Simulation summary

With PBE0-D3(BJ)//ωB97X-D3(BJ), we obtain for gaseous GeH2Cl2 (name: dichlorogermane) (remark: not checked against measurements) an adiabatic ionization energy (AIE) of 10.74 eV, an electron affinity E(optimized neutral) − E(optimized anion) of 1.02 eV and an anion VDE of 2.98 eV.

With ωB97M-V//ωB97X-D3(BJ), we obtain for gaseous Fe(CO)2(NMe3) (name: dicarbonyl(trimethylamine)iron) (remark: not checked against measurements; spin-contaminated; a ground state's spin is unsure) an adiabatic ionization energy (AIE) of 5.50 eV.

Calculations on gaseous ZnMe(iPr) (name: isopropyl(methyl)zinc) with PBE0-D3(BJ)//ωB97X-D3(BJ) (remark: not checked against measurements) yield an adiabatic ionization energy (AIE) of 7.85 eV.

With ωB97M-V//ωB97X-D3(BJ), we obtain for gaseous TiCl3(OtBu) (name: (tert-butoxo)trichlorotitanium) (remark: not checked against measurements; the ion is at best metastable) an adiabatic ionization energy (AIE) of 10.03 eV.

With B2GP-PLYP-D3(BJ)//ωB97X-D3(BJ), we obtain for gaseous SeHMe (name: hydrido(methyl)selenium) (remark: not checked against measurements) an adiabatic ionization energy (AIE) of 8.87 eV.

With CCSD(T)//ωB97X-D3(BJ), we obtain for gaseous CH2FCHF (name: 1,2-difluoroethyl radical) an adiabatic ionization energy (AIE) of 8.52 eV.

Calculations on gaseous InMe2(py) (name: dimethyl(pyridine)indium) with ωB97M-V//ωB97X-D3(BJ) (remark: not checked against measurements) yield an adiabatic ionization energy (AIE) of 4.70 eV.

With B2GP-PLYP-D3(BJ)//ωB97X-D3(BJ), we obtain for gaseous Ir(NMe2)2 (name: bis(dimethylamido)iridium) (remark: not checked against measurements; a ground state's spin is unsure) an adiabatic ionization energy (AIE) of 7.15 eV.

With r²SCAN-D4//ωB97X-D3(BJ), we obtain for gaseous MoCl4(OEt) (name: tetrachloro(ethoxo)molybdenum) (remark: not checked against measurements; the ion is at best metastable) an adiabatic ionization energy (AIE) of 8.18 eV.

Calculations on gaseous GeS (name: germanium monosulfide) with r²SCAN-D4//ωB97X-D3(BJ) (remark: not checked against measurements) yield an adiabatic ionization energy (AIE) of 9.98 eV, a VEA of 0.60 eV, an electron affinity E(optimized neutral) − E(optimized anion) of 0.75 eV and an anion VDE of 0.82 eV.

Calculations on gaseous RuOF2 (name: difluorooxoruthenium) with CCSD(T)//ωB97X-D3(BJ) (remark: not checked against measurements; a ground state's spin is unsure) yield an adiabatic ionization energy (AIE) of 10.79 eV.

With ωB97M-V//ωB97X-D3(BJ), we obtain for gaseous PH(OSiMe3) (name: hydrido(trimethylsiloxo)phosphorus) (remark: not checked against measurements) an adiabatic ionization energy (AIE) of 7.33 eV.

With r²SCAN-D4//ωB97X-D3(BJ), we obtain for gaseous NiCl2(thf) (name: dichloro(tetrahydrofuran)nickel) (remark: not checked against measurements; DFT may falsely share the charge between the ion's pieces) an IE_ad (cation made up of loosely associated fragments) of 8.78 eV.

Calculations on gaseous MnO2F (name: fluorodioxomanganese) with r²SCAN-D4//ωB97X-D3(BJ) (remark: not checked against measurements; a ground state's spin is unsure) yield an adiabatic ionization energy (AIE) including structural rearrangement of the cation of 10.76 eV, a VEA of 2.38 eV and an anion VDE of 3.07 eV.

Calculations on gaseous CH2CHNH with ωB97M-V//ωB97X-D3(BJ) (remark: not checked against measurements) yield an adiabatic ionization energy (AIE) including structural rearrangement of the cation of 8.10 eV.

With r²SCAN-D4//ωB97X-D3(BJ), we obtain for gaseous SiH2=NH (name: silanimine) an adiabatic ionization energy (AIE) of 9.04 eV.

Calculations on gaseous CH3CBr(CH2)CH3 with ωB97M-V//ωB97X-D3(BJ) (remark: not checked against measurements) yield an adiabatic ionization energy (AIE) including structural rearrangement of the cation of 6.82 eV.

Calculations on gaseous Ta(NMe2)2 (name: bis(dimethylamido)tantalum) with r²SCAN-D4//ωB97X-D3(BJ) (remark: not checked against measurements; a ground state's spin is unsure) yield an adiabatic ionization energy (AIE) of 5.45 eV.

Calculations on gaseous BCl(NH2)2 (name: diaminochloroborane) with B2GP-PLYP-D3(BJ)//ωB97X-D3(BJ) (remark: not checked against measurements) yield an adiabatic ionization energy (AIE) of 9.60 eV.

Calculations on gaseous PCl2Br (name: bromodichlorophosphine) with CCSD(T)//ωB97X-D3(BJ) (remark: not checked against measurements) yield an adiabatic ionization energy (AIE) of 9.63 eV, an electron affinity E(optimized neutral) − E(optimized anion) of 1.47 eV and an anion VDE of 3.72 eV.

With CCSD(T)//ωB97X-D3(BJ), we obtain for gaseous GeF2Br2 (name: dibromodifluorogermane) (remark: not checked against measurements) an adiabatic ionization energy (AIE) of 11.22 eV, a VEA of 0.62 eV, an electron affinity E(optimized neutral) − E(optimized anion) of 1.98 eV and an anion VDE of 3.51 eV.

Calculations on gaseous TiF3 (name: titanium trifluoride) with B2GP-PLYP-D3(BJ)//ωB97X-D3(BJ) (remark: not checked against measurements) yield an adiabatic ionization energy (AIE) of 9.36 eV, a VEA of 0.86 eV, an electron affinity E(optimized neutral) − E(optimized anion) of 0.92 eV and an anion VDE of 1.12 eV.

Calculations on gaseous GaMe2(NSi2H6) (name: (disilylamido)dimethylgallium) with ωB97M-V//ωB97X-D3(BJ) (remark: not checked against measurements) yield an adiabatic ionization energy (AIE) of 8.55 eV, an electron affinity E(optimized neutral) − E(optimized anion) of 0.32 eV and an anion VDE of 1.39 eV.

Calculations on gaseous BEtCl (name: chloro(ethyl)boron) with ωB97M-V//ωB97X-D3(BJ) yield an adiabatic ionization energy (AIE) of 6.43 eV.

With PBE0-D3(BJ)//ωB97X-D3(BJ), we obtain for gaseous Sc(NH2) (name: amidoscandium) (remark: not checked against measurements) an adiabatic ionization energy (AIE) of 5.95 eV, a VEA of 0.44 eV, an electron affinity E(optimized neutral) − E(optimized anion) of 0.53 eV and an anion VDE of 0.67 eV.

With ωB97M-V//ωB97X-D3(BJ), we obtain for gaseous TiCl2(acac) (name: (acetylacetonato)dichlorotitanium) (remark: not checked against measurements) an adiabatic ionization energy (AIE) of 7.06 eV.

With CCSD(T)//ωB97X-D3(BJ), we obtain for gaseous WMe3 (name: trimethyltungsten) (remark: not checked against measurements; a ground state's spin is unsure) an adiabatic ionization energy (AIE) of 7.01 eV.

Calculations on gaseous CoBr (name: cobalt monobromide) with r²SCAN-D4//ωB97X-D3(BJ) (remark: not checked against measurements; an electronic state is unsure) yield an adiabatic ionization energy (AIE) of 8.48 eV.

Calculations on gaseous SbOBr2 (name: dibromooxoantimony) with B2GP-PLYP-D3(BJ)//ωB97X-D3(BJ) (remark: not checked against measurements) yield an adiabatic ionization energy (AIE) including structural rearrangement of the cation of 8.66 eV, a VEA of 3.81 eV, an electron affinity E(optimized neutral) − E(optimized anion) of 4.27 eV and an anion VDE of 4.60 eV.

With CCSD(T)//ωB97X-D3(BJ), we obtain for gaseous FeF3 (name: iron trifluoride) (remark: not checked against measurements; a large triples correction) an adiabatic ionization energy (AIE) of 12.85 eV.

With B2GP-PLYP-D3(BJ)//ωB97X-D3(BJ), we obtain for gaseous ZnFBr (name: bromofluorozinc) (remark: not checked against measurements) an adiabatic ionization energy (AIE) of 11.12 eV, a VEA of 0.34 eV, an electron affinity E(optimized neutral) − E(optimized anion) of 1.06 eV and an anion VDE of 2.27 eV.

With ωB97M-V//ωB97X-D3(BJ), we obtain for gaseous AlF(NH2)2 (name: diamidofluoroaluminium) (remark: not checked against measurements) an adiabatic ionization energy (AIE) of 9.55 eV.